{"formula": "Cs3PtO4", "sg": "I4/mmm", "xc": "r2SCAN meta-GGA", "average QTAIM charge of Cs [e]": 0.86, "average QTAIM charge of Pt [e]": 1.38, "average QTAIM charge of O [e]": -0.99}
{"formula": "potassium cadmium palladium oxide (K4CdPd3O8)", "sg": "No. 12", "xc": "r2SCAN meta-GGA", "hull distance [meV per atom]": 37, "E_coh [eV per atom]": 3.54, "ρ [g/cm³]": 5.32}
{"formula": "calcium nickel platinum germanide (CaNiPtGe2)", "sg": "No. 119", "xc": "r2SCAN meta-GGA", "plasma frequency ωp [eV]": 4.97, "Fermi-surface rms average of vF [×10⁵ m/s]": 5.39, "interconnect figure of merit ρλ [×10⁻¹⁶ Ω m²]": 11.2, "minimum unscreened plasma frequency [eV]": 4.93, "maximum plasma frequency [eV]": 5.05, "ρλ product along the best axis [×10⁻¹⁶ Ω m²]": 10.4}
{"formula": "BaPt2GeSi", "sg": "No. 129", "xc": "r2SCAN meta-GGA", "magnitude of e²qQ/h at the Ge site [MHz]": 41.6, "frequency of the uppermost Ge NQR line [MHz]": 6.93, "zz component of the Si electric-field-gradient tensor in its principal axis system [×10²¹ V/m²]": -1.25, "quadrupole asymmetry parameter for silicon": 0.00}
{"formula": "Am-Hg-Cd compound AmHg2Cd", "sg": "No. 225", "xc": "r2SCAN meta-GGA", "electron occupation of the 4d subshell per cadmium atom": 10, "EF-referenced center of mass of the occupied Cd 4d partial DOS [eV]": -9.11}
{"formula": "Ca-Mg-Ag compound Ca3Mg2Ag3", "sg": "No. 193", "xc": "r2SCAN meta-GGA", "imaginary part of the interband dielectric function at 0.5 eV": 95, "imaginary part of the interband dielectric function at 0.75 eV": 59, "imaginary part of the interband dielectric function at 1 eV": 34, "imaginary part of the interband dielectric function at 1.25 eV": 21, "imaginary part of the interband dielectric function at 1.5 eV": 13, "imaginary part of the interband dielectric function at 2 eV": 9.1}
{"formula": "Ta-Fe-Pt compound TaFe2Pt", "sg": "No. 119", "xc": "r2SCAN meta-GGA", "relative change in magnetic moment per unit volumetric strain, (dM/M)/(dV/V)": 1.07, "bulk modulus B [GPa]": 211}
{"formula": "manganese cobalt silicide (Mn2CoSi)", "sg": "No. 47", "xc": "r2SCAN meta-GGA", "magnetization [T]": 0.53, "spin polarization P at the Fermi energy [%]": 48}
{"formula": "nickel chromium selenide (NiCrSe2)", "sg": "No. 14", "xc": "r²SCAN+rVV10", "N_3d(EF) of Ni in states/(eV·Ni atom)": 0.26, "N_3d(EF) of Cr in states/(eV·Cr atom)": 0.16, "N_4p(EF) of Se in states/(eV·Se atom)": 0.088}
{"formula": "GaOF", "sg": "No. 70", "xc": "r2SCAN meta-GGA", "average QTAIM charge of Ga [e]": 2.08, "average QTAIM charge of O [e]": -1.29, "average QTAIM charge of F [e]": -0.79}
{"formula": "Mg4Ag15Sn", "sg": "P4/mmm", "xc": "r2SCAN meta-GGA", "DOS at the Fermi level (SOC included) [per eV per atom]": 0.33}
{"formula": "Ga2Te2S", "sg": "No. 44", "xc": "r²SCAN+rVV10", "mean atomic volume [A^3/atom]": 28.3}
{"formula": "Y-Au-Cd compound YAu2Cd", "sg": "No. 225", "xc": "r2SCAN meta-GGA", "average Bader volume of Y [Å3]": 14.5, "average Bader volume of Au [Å3]": 25.1, "average Bader volume of Cd [Å3]": 18.4}
{"formula": "Mg-Mn-Sn compound MgMnSn4", "sg": "No. 140", "xc": "r2SCAN meta-GGA", "average QTAIM charge of Mg [e]": 1.54, "average QTAIM charge of Mn [e]": 0.12, "average QTAIM charge of Sn [e]": -0.42}
{"formula": "Hf4FeCo", "sg": "I422", "xc": "r2SCAN meta-GGA", "bulk modulus B [GPa]": 129}
{"formula": "Na2AlCrO4", "sg": "P2/m", "xc": "HSE06 hybrid DFT", "calculated bandgap energy [eV]": 5.17}
{"formula": "potassium magnesium neptunium oxide (K4MgNp3O12)", "sg": "No. 229", "case": "237Np nuclear gamma resonance (NGR) spectrum", "xc": "r2SCAN meta-GGA", "chemical isomer shift of neptunium with respect to NpAl2 [mm/s]": -62}
{"formula": "Ag-Zn-Al compound Ag5Zn2Al", "sg": "No. 55", "xc": "r2SCAN meta-GGA", "imaginary part of the interband dielectric function at 0.5 eV": 57, "imaginary part of the interband dielectric function at 0.75 eV": 32, "imaginary part of the interband dielectric function at 1 eV": 20, "imaginary part of the interband dielectric function at 1.25 eV": 10, "imaginary part of the interband dielectric function at 1.5 eV": 11, "imaginary part of the interband dielectric function at 2 eV": 13}
{"formula": "Rb4LiI5", "sg": "R-3m", "xc": "HSE06 hybrid DFT", "calculated bandgap energy [eV]": 4.71}
{"formula": "RaPtO3", "sg": "P63mc", "xc": "r2SCAN meta-GGA", "electron density-of-states effective mass [m_e]": 6.2, "CB effective density of states at 300 K [per cm³]": 3.9e+20, "energy distance from the lowest conduction band to the next [eV]": 0.00, "hole effective mass [m_e]": 3.2, "valence-band density-of-states effective mass [m_e]": 12, "VB effective density of states at 300 K [per cm³]": 1e+21}
{"formula": "silver bismuth telluride (Ag3BiTe3)", "sg": "No. 148", "xc": "r²SCAN+rVV10", "dNN(Ag–Te) [Å]": 2.82, "dNN(Bi–Te) [Å]": 3.12}
{"formula": "PrPmO2S", "sg": "No. 156", "xc": "HSE06 hybrid DFT", "remark": "4f levels left out", "calculated lowest direct bandgap [eV]": 4.49}
{"formula": "Ba4SrH10", "sg": "R-3m", "xc": "r²SCAN with spin–orbit coupling", "spin splitting of the valence band [meV]": 0.00, "α (VB spin splitting) [eV Å]": 0.00, "conduction band spin-splitting energy [meV]": 0.00, "conduction-band spin-splitting coefficient α [eV Å]": 0.00}
{"formula": "zirconium cobalt germanide (ZrCo4Ge6)", "sg": "No. 121", "xc": "r2SCAN meta-GGA", "C11 [GPa]": 259, "C12 [GPa]": 79.0, "C13 [GPa]": 102, "C33 [GPa]": 277, "C44 [GPa]": 71.2, "C66 [GPa]": 16.2}
{"formula": "Zr-Ti-Rh compound Zr6TiRh5", "sg": "No. 71", "xc": "r2SCAN meta-GGA", "average Bader volume of Zr [Å3]": 14.4, "average Bader volume of Ti [Å3]": 13.9, "average Bader volume of Rh [Å3]": 23.1}
{"formula": "TlTmSe2", "sg": "R-3m", "xc": "r²SCAN+rVV10 shifted to the HSE06 gap", "remark": "4f levels left out", "calculated excess of the optical onset over the energy gap [eV]": 1.36, "direct-transition absorption onset at α = 10 × 10⁴ cm⁻¹ [eV]": 3.37, "direct-transition absorption coefficient α(589 nm) [per μm]": 0.00, "photovoltaic efficiency limit of a 0.5 μm film from direct optical transitions [%]": 3.2}
{"formula": "MgHf2Pt2", "sg": "P4/mbm", "xc": "r2SCAN meta-GGA", "bulk modulus B [GPa]": 152}
{"formula": "Ca2MnN3", "sg": "C2/c", "xc": "r2SCAN meta-GGA", "modulus of rigidity [GPa]": 48.2, "Young's modulus E [GPa]": 125, "ν": 0.29, "ρ [g/cm³]": 3.65, "bulk modulus B [GPa]": 97.0, "universal elastic anisotropy index": 1.5}
{"formula": "C13H12N2O", "sg": "No. 2", "xc": "r²SCAN+rVV10", "calculated bandgap energy [eV]": 3.43}
{"formula": "Ac2H4Te", "sg": "No. 166", "xc": "r2SCAN meta-GGA", "formation enthalpy [eV per atom]": -1.03}
{"formula": "calcium cobalt oxide (Ca3Co4O9)", "sg": "No. 1", "xc": "r²SCAN+U shifted to the HSE06 gap", "long-wavelength refractive index": 2.03, "high-frequency relative permittivity": 4.11, "optical constant n at 589 nm": 2.13, "Δn (long-wavelength limit)": 0.094, "birefringence Δn at 589 nm": 0.091, "Abbe number": 11}
{"formula": "Ag-Ga-Sn compound Ag2Ga3Sn", "sg": "No. 63", "xc": "r2SCAN meta-GGA", "plasma frequency ωp [eV]": 5.94, "Fermi-surface rms average of vF [×10⁵ m/s]": 8.59, "interconnect figure of merit ρλ [×10⁻¹⁶ Ω m²]": 12.9, "minimum unscreened plasma frequency [eV]": 5.02, "maximum plasma frequency [eV]": 6.48, "ρλ product along the best axis [×10⁻¹⁶ Ω m²]": 11.0}